Calculated properties

LiNbIrAl (P-42m), +1.6% biaxial strain in the (100) plane by MN15-L -> density of states within about 0.4 eV of the Fermi level 0.246 states/eV per atom
AlGa3Sn4Se4 (Pm) by LDA -> density of states within about 0.4 eV of the Fermi level 0.227 states/eV per atom
Y3As2Bi (P-3m1), P3m1 chemical order, 33% hetero-pairs by LDA (remark: doubtful: a label or description may not fit the structure that was computed) -> density of states within about 0.4 eV of the Fermi level 0.201 states/eV per atom
Al2P4N3As3 (Amm2) by BEEF-vdW (remark: doubtful) -> density of states within about 0.4 eV of the Fermi level 0.262 states/eV per atom
RhSn4 (P3121), at 1.5 gigapascals by HSE -> density of states within about 0.4 eV of the Fermi level 0.244 states/eV per atom
SrCr4Se8 (R-3m), FM ordering by GGA-PBEsol -> density of states within about 0.4 eV of the Fermi level 0.527 states/eV per atom, spin polarisation near the Fermi level 85.36 %, largest spin moment on one atom 2.723 μB
ordered Al3Te3.5Se0.5 (Pm), at 1 gigapascals by rev-vdW-DF2 -> density of states within about 0.4 eV of the Fermi level 0.207 states/eV per atom
W6Si3C2N (P2), under biaxial strain of +1% in the (001) plane by HSE -> density of states within about 0.4 eV of the Fermi level 0.332 states/eV per atom, energy relative to the unstrained cell 3.675 meV/atom, mean in-plane stress, positive in tension 4.563 GPa
TaWS2Te2 (P3m1) by r2SCAN+D3(BJ) (remark: doubtful: the average over energy may be far from the value at the Fermi level itself, and can even change the other way) -> density of states within about 0.4 eV of the Fermi level 0.471 states/eV per atom
Ti3VS3Se5 (P3m1), +1.5% axial strain in the [1-100] direction by r2SCAN+D3(BJ) -> density of states within about 0.4 eV of the Fermi level 0.359 states/eV per atom, spin polarisation near the Fermi level 11.35 %, largest spin moment on one atom 1.188 μB
TiCoSi (Pnma), -2.4% biaxial strain in the (001) plane by GGA-PBEsol -> density of states within about 0.4 eV of the Fermi level 0.771 states/eV per atom, energy relative to the unstrained cell 15.75 meV/atom, mean in-plane stress, positive in tension -8.300 GPa
IrNi3Co6Al2 (P3m1), on the lattice of IrNi3Ag6Al2 by GGA-PBEsol -> density of states within about 0.4 eV of the Fermi level 1.377 states/eV per atom, spin polarisation near the Fermi level -63.10 %, largest spin moment on one atom 1.961 μB
Pd2As (Cmc21), under biaxial strain of -3.6% in the (001) plane by GGA-PBEsol -> density of states within about 0.4 eV of the Fermi level 0.368 states/eV per atom, energy relative to the unstrained cell 22.17 meV/atom, mean in-plane stress, positive in tension -6.540 GPa
TaSi2 (Pnma), on the lattice of MoSi2 by r²SCAN -> density of states within about 0.4 eV of the Fermi level 0.403 states/eV per atom
CaMnRuSi2 (I-4m2), spins parallel by HSE -> density of states within about 0.4 eV of the Fermi level 0.340 states/eV per atom, spin polarisation near the Fermi level -16.19 %, largest spin moment on one atom 3.423 μB
WAu3 (Pmmn) by HSE -> density of states within about 0.4 eV of the Fermi level 0.756 states/eV per atom